bare (110)-oriented RuAl surface, ordered monolayer of the thiol C11H24S (R-SH → RS* + ½ H2, R = undecyl) by optB88-vdW on rev-vdW-DF2 geometries (remark: this kind of calculation missed its lab check; r2SCAN+rVV10's magnetism here may be an artefact) → packing density with the lowest energy per molecule (out of 3.19, 3.99 and 5.32) 3.99 molecules/nm²
bare (10-10)-oriented GaN surface, ordered monolayer of the phosphonic acid C4H11O3P (R-PO(OH)2 → RPO3H* + H*, R = butyl, H* on a surface anion) by optB88-vdW on rev-vdW-DF2 geometries (remark: this kind of calculation missed its lab check; at one density or more, protons moved, so the layer isn't quite the equation's product) → packing density with the lowest energy per molecule (out of 2.43, 3.04 and 4.06) 3.04 molecules/nm²
bare wurtzite ZnO(10-10), ordered monolayer of the carboxylic acid C19H38O2 (R-COOH → RCOO* + H*, R = octadecyl, H* on a surface anion) by optB88-vdW on rev-vdW-DF2 geometries (remark: this kind of calculation missed its lab check) → packing density with the lowest energy per molecule (out of 2.98, 3.98 and 4.47) 2.98 molecules/nm²
bare (100)-oriented ZrN surface, ordered monolayer of the amine C4H11N (R-NH2 → RNH2*, R = butyl) by BEEF-vdW on rev-vdW-DF2 geometries (remark: this kind of calculation missed its lab check) → packing density with the lowest energy per molecule (out of 3.18, 3.82 and 4.77) 3.18 molecules/nm²
bare monoclinic ZrO2(-111) substrate, ordered monolayer of the thiol C6HF5S (R-SH → RS* + H*, R = pentafluorophenyl, H* on a surface anion) by BEEF-vdW on rev-vdW-DF2 geometries (remark: this kind of calculation missed its lab check) → packing density with the lowest energy per molecule (out of 2.25 and 3.38) 2.25 molecules/nm²
clean rutile GeO2(110) slab, ordered monolayer of the amine C8H19N (R-NH2 → RNH2*, R = octyl) by r2SCAN+rVV10 on rev-vdW-DF2 geometries (remark: this kind of calculation missed its lab check; sensitive to the slab's thickness; at one density or more, not every molecule is bonded to the surface) → packing density with the lowest energy per molecule (out of 2.8, 3.74 and 4.2) 2.80 molecules/nm²
bare Au(111) surface, ordered monolayer of the amine C6H7N (R-NH2 → RNH2*, R = phenyl) by optB88-vdW on rev-vdW-DF2 geometries (remark: this kind of calculation missed its lab check; without the herringbone reconstruction; at one density or more, no molecule is bonded to the surface; at one density or more, not every molecule is bonded to the surface) → packing density with the lowest energy per molecule (out of 3.43, 3.92 and 4.58) 3.92 molecules/nm²
bare (100)-oriented TiN surface, ordered monolayer of the thiol C7H8S (R-SH → RS* + ½ H2, R = benzyl) by r2SCAN+rVV10 on rev-vdW-DF2 geometries (remark: this kind of calculation missed its lab check) → packing density with the lowest energy per molecule (out of 3.2, 3.74 and 4.48) 3.74 molecules/nm²